Experimentally, Sr (phase not stated) has a band gap of 0 eV (metallic, no gap). bcc Sr was studied in PBEsol+D3(BJ), where its calculated energy gap equals 0.0 eV.
A (110) film of MnNi2Al3 intermetallic (ca. 8 Å thick, outermost aluminum exchanged for indium) was studied in GGA-PBEsol, where its net spin moment equals 0.4 μ_B/atom.